- orthorhombic HfSn2GeO8 (Immm): GGA-PBEsol transverse speed of sound in a polycrystal 3.563 km/s, elastic Debye temperature 523.6 K